Calculated properties

At the r2SCAN+rVV10 level, Cs2LiScI6 (P-3m1) shows a mean Bader charge (Cs) of 0.85 e, a mean Bader charge (Li) of 0.90 e, a mean Bader charge (Sc) of 1.80 e and a mean Bader charge (I) of -0.73 e.